Calculated properties

Compound; Space group; Case; Method; Remark; Surface energy γ [J/m2]
HfTi5Ga6; #71; (001) slab, thickness t = 11.9 Å; DFT-r2SCAN; -; 1.6
BaSnS3; #62; (010) slab, thickness t = 3.9 Å; DFT (LDA); doubtful: it includes the strain energy of another functional's geometry; 0.5
Ag3Te; P63/mmc; (0001) surface, 7.1 Å film; DFT-PBEsol; -; 0.6
ordered SrNi2Ge0.5Si0.5; #164; (10-10) slab, thickness t = 10.5 Å; PET-OMat-S (machine-learned potential); -; 1.4
Bi2AsTe; R-3m; (10-10) surface, 5.2 Å film; r²SCAN+SOC; doubtful: it includes the strain energy of another functional's geometry; 0.2
K2TlVSe4; I-42m; (001) surface, 15.3 Å film; BEEF-vdW; doubtful: it includes the strain energy of another functional's geometry; 0.2
LaTa2Ru3; #123; (110) slab, thickness t = 6.6 Å; DFT-r2SCAN; -; 2.1
MgYAu2; #194; (10-10) slab, thickness t = 12.0 Å; DFT (LDA); doubtful: it includes the strain energy of another functional's geometry; 1.9